DFT results

Cd2ZnTe3 in Cc, (010) surface, 6.7 Å film by hybrid DFT (HSE06) → calculated smallest direct gap 2.363 eV
TlCsTe in P3m1 by PET-MAD-S 1.6 (machine-learned potential) (remark: without LO-TO splitting) → top optical phonon 97 cm⁻¹
alpha-OsP₄, (0 1 0) surface plane, 4.7 Å thick layer by HISS → calculated smallest direct gap 1.155 eV [observed: bulk OsP4 (h, triclinic, P-1): band gap 0.6 eV (powder, 450 to 500 K, thermal gap, twice the resistivity activation energy, resistivity vs temperature)]
SnPb₃S₂Se₂ in Pmm2, As_Se (next to 6 Pb), sublattice concentration 1/8 by DFT (r2SCAN) → substitution energy 1.7 eV
Ta2AlC in Cmcm by SevenNet-0 (machine-learned potential) → volume 15 Å³ per atom
half-Heusler TiNiGe in F-43m by DFT (r2SCAN) → longitudinal speed of sound in a polycrystal 6.522 km/s, transverse speed of sound in a polycrystal 3.747 km/s, elastic Debye temperature 504.9 K
Ni₂CoRb₂S₄ in Fmmm, Hᵢ⁰, 36-atom host supercell by DFT (r2SCAN) → net spin moment of the cell 3 μB, largest spin moment on one atom 1.071 μB
GaNiV in P-6m2, (11-20) surface plane, 8.1 Å thick layer by DFT (r2SCAN) → work function 4.8 eV
Cs2MnSe2 in Ibam, P substituting for Se, 1 in 12 by hybrid DFT (HSE06) (remark: not the ground state) → calculated widest gap near the Fermi level 1.203 eV, calculated gap between filled and empty levels 1.047 eV, net spin moment of the cell 29 μB, largest spin moment on one atom 4.471 μB
TlI-type TlBr by PET-OMAD-S (machine-learned potential) (remark: doubtful: it includes the strain energy of another functional's geometry) → energy of formation -0.9 eV per atom [observed: TlBr (Pm-3m): formation enthalpy -41.4 kcal/mol, or -0.898 eV/atom (single crystal, 298 K)]
BaSrRhO3 in C2/m by MACE-MPA-0 (machine-learned potential) → volume 17 Å³ per atom
SnGe₃Si₉C in Cm by BEEF-vdW → calculated band gap 0.0 eV
purple plague (Al₂Au) in Fm-3m by PBEsol+D3 → density of states within about 0.2 eV of the Fermi level 0.291 states/eV per atom, mean Fermi velocity 11.46 10⁵ m/s
Mo₇V₅ in C2/m, (1 0 0) surface plane, 6.5 Å thick layer by DFT (r2SCAN) → work function 4.7 eV
VCa₂O₃ in Immm, N_O (site 1 of 2), sublattice concentration 1/24 by DFT (r2SCAN) → substitution energy 3.7 eV
BiSeI in P2₁/m, ultrathin sheet, 2L by LAK → calculated band gap 2.0 eV [observed: bulk BiSeI (SbSI type, Pnma): band gap 1.32 eV]
rock salt CaO in Fm-3m, Ge_O, x_Ge = 12.5% by DFT (r2SCAN) → net spin moment of the cell 2 μB, largest spin moment on one atom 0.851 μB
Al₃Ag₅ in Cm, Hᵢ⁰, 32-atom host supercell by DFT-PBEsol → density of states within about 0.4 eV of the Fermi level 0.243 states/eV per atom
Ca2LaCu4Ga2 in C2/m, (001) surface, 16.1 Å film by hybrid DFT (HSE06) → calculated band gap 0.0 eV
Mg5Zn in P4/mmm, neutral H interstitial, 54-atom cell by DFT (LDA) → density of states within about 0.4 eV of the Fermi level 0.394 states/eV per atom
Fe₂LaSi in R-3m, (11-20) surface plane, 4.0 Å thick layer by DFT-PBEsol → density of states within about 0.2 eV of the Fermi level 1.086 states/eV per atom, spin polarisation near the Fermi level -15.50 %, largest spin moment on one atom 1.839 μB
W₄NbZr in F-43m by SCAN → density of states within about 0.4 eV of the Fermi level 0.569 states/eV per atom
CoLaSr in Cmcm, (1 0 0) surface plane, 3.9 Å thick layer by DFT (r2SCAN) (remark: doubtful: a label or description may not fit the structure that was computed) → work function 2.7 eV
AgUCsSe₃ in Cmcm, Va_U⁰, supercell size: 36 atoms, reference: pure elements by DFT (r2SCAN) (remark: doubtful: it includes the strain energy of another functional's geometry) → defect formation energy 5.1 eV